Calculated properties

DFT (PBEsol) run on Mo3C2Si (P63/mmc), Re substituting for Mo (6-fold site), 1 in 24 finished: density of states N(E) averaged over approximately EF ± 0.4 eV = 0.681 states/eV per atom
HSE06 hybrid DFT run on stannite Cu₂HgSnTe₄, Cu-site W, 1 in 8 finished: calculated HOMO-LUMO gap = 0.000 eV
HISS run on Ir8Co (I4/mmm), (100) surface, 4.0 Å film finished: calculated bandgap = 0.00 eV
r2SCAN meta-GGA run on MnAu2Al (P63/mmc), neutral Au vacancy, 32-atom cell finished: mean outward NN displacement Δr around the defect = -0.201 Å, maximum atomic displacement in the host lattice = 1.335 Å
DFT-LDA run on Nb₂SbO₇F (Cmmm) finished: electron band mass = 0.30 m_0
PET-OMat-S (machine-learned potential) run on AgHg2GaSe4 (I-42m) finished: atomic volume = 28.2 Å^3/atom
HSE12 run on V₂W(101̄0) surface (P6₃/mmc), 8.5 Å film finished: calculated bandgap = 0.00 eV
r2SCAN meta-GGA run on V₂SiN₂S₂ (P6̄m2), neutral S vacancy, 28-atom cell, from the pure elements finished: E_f = 2.30 eV
r2SCAN meta-GGA run on Rb₂CaZn₂Se₄ (C2/m) finished: K0 = 28 GPa
DFT (PBEsol) run on CaRhAl11 (P-1), neutral Al vacancy (next to 8 Al and 2 Rh), 26-atom cell, from the pure elements finished: E_f = 0.42 eV
HSE06 hybrid DFT run on Ba₃ZrRu₂O₉ (P6₃/mmc), O-site S (next to 2 Ru), 1 in 18 (remark: doubtful: the cell isn't fully relaxed) finished: density of states N(E) averaged over approximately EF ± 0.4 eV = 0.103 states/eV per atom
SevenNet-0 (machine-learned potential) run on CoPdNi₄ (P3m1) finished: frequency of the lowest Γ-point optical mode (negative values denote imaginary frequencies) = 36.73 cm^-1